Computed values

crystal & system & theory & remark & electron affinity [eV] \\
\hline
SnMgO2 & sheet & DFT-LDA & doubtful: it relaxed to a cell whose proportions differ from the given one's by over 8% & 3.14 \\
silver bismuth chloride (AgBiCl4) & two-dimensional crystal, at the lattice parameters of NaBiCl4 & r2SCAN meta-GGA & - & 4.53 \\
Ge2PBr & sheet, +1% biaxial strain in its plane & HSE03 & - & 4.12 \\
GeSb2SeTe3 & two-dimensional crystal & r2SCAN meta-GGA & doubtful & 4.01 \\
Sc2Se2Te & two-dimensional crystal & revPBE & doubtful & 4.66 \\
indium gallium telluride (InGaTe2) & two-dimensional crystal & PBE+D3(BJ) & doubtful & 3.84 \\
indium gallium selenide (InGaSe2) & two-dimensional crystal & HSE06 hybrid DFT & - & 4.11 \\
magnesium cadmium chloride (MgCdCl4) & two-dimensional crystal & r2SCAN meta-GGA & - & 3.35 \\
indium sulfide (InS) & two-dimensional crystal, -0.75% in-plane biaxial strain & MS2 & - & 4.17 \\
BiSBr & two-dimensional crystal, -1.5% in-plane biaxial strain & GGA-PBE & - & 4.77 \\
BiSbSe3 & two-dimensional crystal & DFT-LDA & - & 5.23 \\
Sc2Sb2Se3Te3 & sheet & GGA-PBE & doubtful & 4.72 \\
Ge2SSe & two-dimensional crystal, +1% in-plane uniaxial strain perpendicular to the shortest lattice vector & DFT-LDA & - & 3.57 \\
titanium zirconium selenide (TiZrSe4) & two-dimensional crystal, at the lattice parameters of HfZrSe4 & HSE06 hybrid DFT & doubtful: the step to a band edge, which was taken from another method's bands, may not hold here & 5.11 \\
In3Ga5Se8 & sheet, -2% biaxial strain in its plane & DFT-LDA & doubtful & 3.87 \\
titanium tin sulfide (TiSnS4) & two-dimensional crystal, +4.8% in-plane biaxial strain & GGA-PBE & - & 6.34 \\
InBi2SbTe6 & two-dimensional crystal, +1% in-plane biaxial strain & GGA-PBE & doubtful & 4.89 \\
In2Sb2S3Te2Se & sheet, on the lattice of Bi2Sb2S3Te2Se & AM05 & doubtful & 4.07 \\
GeSb2Te4 & two-dimensional crystal, +3% in-plane biaxial strain & GGA-PBEsol & doubtful & 5.23 \\
GeSb2Se2Te2 & two-dimensional crystal & DFT-LDA & doubtful & 4.70 \\
Ge4P2BrCl & two-dimensional crystal, +6% in-plane uniaxial strain perpendicular to the shortest lattice vector & GGA-PBEsol & doubtful & 4.38 \\
Mo2S3Se & two-dimensional crystal & GGA-PBE & doubtful & 4.40 \\
GeSe & two-dimensional crystal, -1.5% in-plane biaxial strain & DFT-LDA & - & 3.59 \\
BiInSb4Te9 & sheet & GGA-PBE & doubtful & 4.30 \\
hafnium zirconium tin selenide (HfZrSn2Se8) & two-dimensional crystal, at the lattice parameters of HfZrSn2S8 & r²SCAN+rVV10 & - & 5.08 \\
Bi3SbTe6 & two-dimensional crystal, +2.4% in-plane biaxial strain & GGA-PBEsol & - & 4.76 \\
GeTe & two-dimensional crystal & GGA-PBEsol & - & 3.46 \\
tungsten molybdenum selenide (WMoSe4) & two-dimensional crystal, +1.5% in-plane uniaxial strain perpendicular to the shortest lattice vector & SCAN & - & 3.95 \\
cobalt chloride (CoCl2) & two-dimensional crystal, -0.75% uniaxial strain along the shortest lattice vector & r2SCAN meta-GGA & - & 5.39 \\
HfS2 & sheet & GGA-PBEsol & - & 5.18 \\
gallium sulfide (GaS) & two-dimensional crystal, -0.75% in-plane uniaxial strain perpendicular to the shortest lattice vector & PBE+SOC & - & 3.75 \\
VOBr & two-dimensional crystal, +0.75% in-plane biaxial strain & HSE06 hybrid DFT & doubtful: this k-mesh is coarse for a metal & 4.49 \\